| Compound | Space group | System | Functional | Remark | Result |
|---|---|---|---|---|---|
| eighth intermediate in the aqueous cleavage of the Si-N bond of Si(NH2)3-N(SiH3)2 (a cluster model of silicon nitride) by HF with H3PO4 | - | 3 further explicit waters, etchant at 1 mol/L, its parts already together, associative path; at this point: adduct | ωB97M-V/SMD//B3LYP-D4 | - | WBI(Si–N_leaving) 0.63; charge of the central Si in Knizia's intrinsic atomic orbital scheme 1.76 e; net atomic charge of the leaving N from IAO population analysis -1.32 e |
| Cl occupying the oxygen site in underdense a-InGaZnO$_4$ (ρ = 5.24 g cm⁻³) | - | averaged over sites | r²SCAN + transition-state theory | a learned potential made the glass; not checked against measurements; only 4 of 8 sites gave a value; a lower hop is often missed; one hop doesn't show how mobile it is | log₁₀(k/s⁻¹) for the lowest-barrier Cl hop to another site, q = +1, 100 °C -5.9; log₁₀(k/s⁻¹) for the lowest-barrier Cl hop to another site, q = +1, 250 °C -0.5; log₁₀(k/s⁻¹) for the lowest-barrier Cl hop to another site, q = +1, 400 °C 2.5 |
| wurtzite BeO | - | Ta$_\text{i}$, chemical potentials referenced to the elemental phases | HSE06 | a lower state may be missing; the guest may have taken a host atom's site; a hybrid suits this metal reservoir poorly; not checked against measurements | formation energy (E$_F$ = E$_g$/2) 12.48 eV; thermodynamically stable charge state at E$_F$ = E$_{VBM}$ + E$_g$/2 2 e; ΔE$_f$(q = +4) with the Fermi energy at the VBM -3.61 eV; ΔE$_f$(q = +3) with the Fermi energy at the VBM -0.84 eV; ΔE$_f$(q = +1) with the Fermi energy at the VBM 8.50 eV |
| Nb in place of one Ti atom 1.3 Å below the Si-terminated C49-TiSi2(021) surface | - | axes a < c < b | RPBE on rescaled rev-vdW-DF2 geometries | the same calculation in rev-vdW-DF2 missed its lab check on pure metals; the real surface would probably be partly covered by its own adatoms | Nb_Ti defect formation energy with chemical potentials from solid Nb and solid Ti 0.16 eV; E$_{segr}$ from a like site at 4.5 Å depth to this site (negative if exothermic) -0.06 eV |
| reaction H2O2* → 2 OH* on Rh(111) precovered with 2.5 Me-amd per nm² | - | 1.57 nm² cell, Me-amd: N,N'-dimethylacetamidinate | r²SCAN+rVV10//rev-vdW-DF2 | not checked against measurements; the slab's lower magnetic state isn't used | energy change of the surface reaction, each species adsorbed on its own -3.04 eV |
| a-Ga-Zn-O (cation ratio Ga:Zn = 5:1) | - | Ga atom (bonded to 5 O; to 4 O without the defect; 2.92 Å from the defect) at interstitial H (charge +1; as a hydroxyl; nearest metals Ga at 2.3 Å, Ga at 2.4 Å, Ga at 2.7 Å, Ga at 2.9 Å and Ga at 3.0 Å) | LAK on r²SCAN geometries | such values missed their lab check; a learned potential made the glass; the sign means little, as η is near 1 | ⁷¹Ga QCC (C_Q) 22.1 MHz |
| the reaction SiCl4* → SiCl3* + Cl* on Si-terminated PtSi(011) (axes b < a < c) precovered with 5.1 F per nm² | - | 1.58 nm² cell | RPBE//rev-vdW-DF2 | the surface itself rearranges; the layer rearranges into a higher form than its reference, and a lower one may exist; the reactant is unbound in this method, so this means little | intrinsic activation energy of the surface step, from the adsorbed reactant 2.45 eV |
| amorphous Ga-Zn oxide (Ga:Zn = 2:1) | - | O atom (bonded to 3 Ga; 3.51 Å from the defect) at an O vacancy (charge 0; the missing O was bonded to 3 Ga; nearest metals Ga at 1.4 Å, Ga at 1.9 Å, Ga at 2.7 Å, Zn at 3.2 Å and Ga at 3.5 Å) | HSE06 on r²SCAN geometries | such values missed their lab check; a learned potential made the glass | ¹⁷O quadrupolar coupling constant C_Q 4.30 MHz |
| free-standing wurtzite (P6_3mc) AlN(0001) slab with 7 cation layers | - | 2×2 cell, 3 OH⁻ on the positive face and 3 H⁺ on the negative face, 1 Y substituting Al per 33 Å² cell, dopants in the outermost cation layer of the negative face | r²SCAN+rVV10 | this method missed its lab check; includes a lasting rearrangement of the host | energy of segregation from the film centre (negative if exothermic) -0.094 eV per Y |
| AlTi$_2$C | P6$_3$/mmc | one N atom captured by the C monovacancy, N coordinated by 6 Ti, vacancy formation energy included, N referenced to N$_2$ gas and removed C to elemental C | r²SCAN | not checked against measurements | solution energy without ZPE correction -2.08 eV; ZPE-corrected solution energy -2.06 eV |
| V_O with 2 added H near the a-ZrO$_2$/a-Al$_2$O$_3$ interface | - | 0.1 Å into the a-Al$_2$O$_3$ from interface 1 | HISS | one site in one model; a metastable level in HSE06; the passivant doesn't stay bonded at the defect; the defect moves or rebonds away from this site; its depth differs with its charge; the same calculation in HSE06 missed its lab check | (+4/+3) charge transition level above the a-ZrO$_2$ VBM 4.59 eV |
| the aqueous cleavage of the Si-N bond of SiF3-N(SiH3)2 (a cluster model of silicon nitride) by HF2⁻ | - | no further explicit waters, etchant at 1 mol/L, associative path | B3LYP-D4/C-PCM | this method missed its lab check; with so few waters the barrier may be far off; ωB97M-V's Si-N barriers are far below those from measured etch rates | free energy difference at 25 °C between the two points that fix the ωB97M-V barrier (upper minus lower) 53.5 kJ/mol |
| beta-Ga2O3 | C2/m | N on O's site next to Zr on Ga's site, in its lowest form at each charge | r²SCAN | the pair may not be bound; the supercell may bias an open shell's anisotropy; not checked against measurements | lowest eigenvalue of the elastic dipole tensor in charge state +1, with the Fermi level at the VBM (positive for lattice expansion) 7.3 eV; middle principal elastic dipole moment at charge +1, Fermi level at VBM (sign convention: positive expands the crystal) 11.9 eV; maximum eigenvalue of the elastic dipole tensor P$_{ij}$ for q = +1 and E$_F$ = E$_{VBM}$ (positive = expansive) 14.9 eV |
| Si$_{0.5}$Ge$_{0.5}$(100) terminated with OH on the Si and H on the Ge of every mixed Si–Ge dimer, in an alternating arrangement along the row | - | recoil ejection of Si(OH) from the surface, individual trajectory after a 7.605 eV surface-normal kick toward the vacuum on Si(OH) as a whole, linked to the slab by 3 Si–Ge bonds, its Si located 2.10 Å below the uppermost atom, 1.22 nm² cell at 0 K | r²SCAN molecular dynamics | - | magnetic moment summed over the atomic spheres of the Si(OH) at 10.3 fs 0.00 μ_B; magnetic moment summed over the atomic spheres of the Si(OH) at 19.3 fs 0.00 μ_B; magnetic moment summed over the atomic spheres of the Si(OH) at 32.8 fs 0.00 μ_B; magnetic moment summed over the atomic spheres of the Si(OH) at 47.8 fs 0.00 μ_B; magnetic moment summed over the atomic spheres of the Si(OH) at 64.3 fs 0.00 μ_B; magnetic moment summed over the atomic spheres of the Si(OH) at 83.8 fs 0.13 μ_B |
| a-InGaZnO (In:Ga:Zn = 3:2:1) | - | O atom (bonded to 3 In and 1 Ga; 3.53 Å from the defect) at interstitial H (charge +1; as a hydroxyl; nearest metals Ga at 2.4 Å, In at 2.6 Å, Ga at 2.7 Å, Ga at 3.1 Å and Ga at 3.2 Å) | LAK on r²SCAN geometries | such values missed their lab check; a learned potential made the glass; includes a lasting rearrangement of the glass | ¹⁷O quadrupolar coupling constant C_Q 1.87 MHz |
| gaseous AlF3(NCMe) | - | name: (acetonitrile)trifluoroaluminium | binary-encounter-Bethe (BEB) theory on Hartree-Fock orbitals with an ωB97M-V threshold | not checked against measurements; its ionization threshold is unsure | electron-impact ionisation rate coefficient for Maxwellian electrons at kT = 2 eV 2.8e-17 m³/s; electron-impact ionisation rate coefficient for Maxwellian electrons at kT = 3 eV 4.7e-16 m³/s; electron-impact ionisation rate coefficient for Maxwellian electrons at kT = 5 eV 5.5e-15 m³/s |
| F diffusion along the Σ3 (110) twist grain boundary in bcc Mo | - | - | r²SCAN | this method missed its lab check | solute segregation energy from the preferred site in bulk molybdenum (negative for binding) -0.83 eV |
| Pt | Fm$\bar{3}$m | F in an interstitial site at the coherent twin boundary with (111) twin plane | r²SCAN | - | Bader charge of F at the lowest-energy site in the fault -0.65 e; d$_{min}$(F–X) at the minimum-energy site in the fault, X = any neighbouring atom 2.128 Å; fluorine Bader net charge away from the fault (bulk-like site) -0.63 e; F nearest-neighbour distance far from the fault plane 2.095 Å; relaxation volume at a bulk-like site far from the fault plane 16.2 Å³ |
| the reaction SiH3Cl* → SiH3* + Cl* on Ni-terminated δ-Ni2Si(100) (axes b < a < c) precovered with 13.4 Si per nm² | - | 1.05 nm² cell | harmonic transition-state theory on optB88-vdW//rev-vdW-DF2 | the same calculation in rev-vdW-DF2 missed its lab check on clean surfaces' barriers; the surface itself rearranges | 300 °C reverse rate constant per site at unit coverages, log10(k/s⁻¹) -3.4 |
| 4H-SiC | P63mc | Be on Si's site next to interstitial F, 4H polytype, charge -1, C1 symmetry, local vibrational mode: the highest of 5, mainly a stretch of C-F | r²SCAN | may lie within the host's longitudinal optical band | harmonic vibrational frequency 994 1/cm; harmonic wavenumber for ¹²C → ¹³C isotopic substitution at a site 1.45 Å from the F atom of the defect 985 1/cm |
| Ti-decorated Σ5(001) twist GB in fcc-Al | - | 1.25 solute atoms/nm² | PBEsol | the same calculation in r2SCAN missed its lab check | impurity segregation energy at its preferred segregation site, relative to its preferred site in bulk aluminum (negative if bound) -0.23 eV |
| tetragonal TiSrO$_3$ | - | Ru$_\text{Ti}$, charge -1, spin 1/2, about C4h symmetry, nucleus: O with 1 Ti at 1.84 Å, 1 Ru at 2.03 Å and 4 Sr at 2.75 to 2.78 Å, 2.03 Å from the atom with the most spin, mean of 2 alike | r²SCAN on HSE06 geometries | some of the distortion may be the host's own; in a test radical the isotropic part was over 25% off the all-electron value | isotropic ¹⁷O hyperfine constant A$_{iso}$ -0.23 MHz; ¹⁷O dipolar hyperfine coupling T (A∥ = a$_{iso}$ + 2T) 1.09 MHz |
| monoclinic HfO$_2$ | P2$_1$/c | Se$_\text{O}$, charge +3, spin 1/2, on the O site with 3 Hf at a mean 2.08 Å, about C1 symmetry, nucleus: O with 4 Hf at 2.12 to 2.39 Å, 3.14 Å from the atom with the most spin | HSE06 | this charge is never the stable one | p contribution to the site's PAW-sphere spin magnetisation 0.021 electrons |
| C_i point defect near the interface of a-Al$_2$O$_3$ on a-InGaZn$_4$O$_7$ | - | d = 1.8 Å into a-InGaZn$_4$O$_7$ (interface 1), coordination 3 O for charge +4 and 1 O + 2 Zn for charge 0 | r²SCAN | one site in one model; one charge is only metastable; a lower electronic state wasn't relaxed; not converged with the cell's size; its depth differs with its charge; the same calculation in HSE06 missed its lab check | (+2/0) charge transition level above the a-InGaZn$_4$O$_7$ VBM 2.39 eV |
| corundum (Al$_2$O$_3$) | - | As$_\text{Al}$, overall spin moment 0 μB when the defect charge is -2, 1 μB when it is -3 | r²SCAN | one charge is never the lowest (negative U); such values missed their lab check | Franck–Condon relaxation energy in charge state -2 after a vertical transition from charge state -3 2.02 eV; Huang–Rhys S of the final charge state -2 after a vertical transition at the geometry of charge state -3 44; effective harmonic phonon energy of the q = -2 potential energy curve in the -2/-3 configuration coordinate diagram 40 meV; effective harmonic phonon energy of the q = -3 potential energy curve in the -2/-3 configuration coordinate diagram 38 meV; 0 K emission peak width (FWHM) for capture of a VBM hole by the -3 charge state 0.73 eV |
| AlSb (F-43m) with Be on 1.56% of the Al sites (2.7×10²⁰ cm⁻³) | - | periodic array of neutral dopants, at the undoped r2SCAN+rVV10 lattice, no spin-orbit coupling | TASK on r²SCAN geometries | not checked against measurements | band velocity renormalization v/v$_{undoped}$ at the Fermi surface (corrected for Brillouin-zone folding) 0.99; Fermi-surface spectral weight of the unfolded band 97 %; proportion of the band's wavefunction weight on Be sites at E = E$_F$ 0.5 %; site-projected band weight at the Fermi surface (replaced atom, before doping) 0.2 % |
| β-Si$_3$N$_4$(0001) (6.0 NH$_2$/nm², 6.0 NH/nm²) | - | C atom (in a molecule with no bond to the surface; bonded to 3 H and N; one of 6 alike) of intact adsorbed SiH(NMe2)3, coverage = 0.67/nm2 | HSE06 ΔSCF on r²SCAN+rVV10 geometries | not checked against measurements | C 1s core-electron binding energy shift (ΔCEBE) from C attached to 3 H and one N in gaseous (Me2N)3SiH -1.00 eV |
| formation of Al(CH$_3$)$_2$* and H* from AlH(CH$_3$)$_2$* on the Al/Rh-terminated RhAl(110) slab with CH$_2$CHCH$_2$ preadsorbed at a surface density of 3.0 nm⁻² | - | slab cell with a surface area of 1.01 nm² | optB88-vdW//rev-vdW-DF2 | the same calculation in rev-vdW-DF2 missed its lab check on clean surfaces' barriers; the clean surface's value is doubtful | change in apparent activation energy relative to the clean surface, both measured from the gas phase 0.13 eV |
| InAlP2 | P-4m2 | Co on Al's site | r²SCAN | - | Bader charge of the Co atom in charge state +1 0.45 e; Bader charge of the Co atom in charge state -1 0.66 e; Bader charge of the Co atom in charge state -2 0.44 e |
| (110) face of Si with one Si–H bond per top-layer atom | - | ordered monolayer of the alkene C10H20 (Si-H* + R-CH=CH2 → Si-CH2CH2R*, R = octyl), surface density 4.79 molecules per nm², 2 in each cell | optB88-vdW on rev-vdW-DF2 geometries | this kind of calculation missed its lab check; such changes were mostly too negative | Φ$_{coated}$ − Φ$_{uncoated}$ (step in E$_{vac}$ at zero band bending) -0.74 eV |
| wet-chemical oxidation of the Ge–Ge bond in the germanium model GeH$_2$(GeH$_3$)-GeH$_3$ with aqueous H$_2$O$_2$ as the oxidant | - | concerted oxidation with 6 additional explicit waters, etchant concentration 1 mol L⁻¹ | ωB97M-V/C-PCM//B3LYP-D4 | this method missed its lab check; ωB97M-V's barriers for Ge and SiGe are far above those from measured etch rates | activation free energy at 25 °C (largest rise from the reactants or any earlier minimum) 184.8 kJ/mol; per-bond log10 TST rate (rate in s⁻¹) for 1 M etchant at T = 25 °C -19.6 |
| OH-covered amorphous SiO$_2$ (4.1 nm⁻²) | - | etch step (*O)2Si(OH)2 + HF(g) + NH3(g) → (*O)2SiF(OH) + H2O(g) + NH3(g) (HF replacing OH, with NH3 as the proton's relay), four-coordinate silicon site, initial bond distances to oxygen 1.60, 1.63, 1.64 and 1.64 Å, 1.45 nm² cell | ωB97M-V//r²SCAN+rVV10 | r2SCAN+rVV10 missed its lab check on barriers; one patch of a glass that a learned potential made; one site of one small amorphous model; the surface is metastable, as it has a lower form | reaction barrier with respect to the adsorbed reactant 0.61 eV; energy of the transition state relative to the isolated reactants -1.01 eV; E$_{TS}$ − E$_{intermediate}$ for the reverse step 0.18 eV; largest cumulative energy rise from any state to a later one on the reaction and desorption pathway 1.39 eV |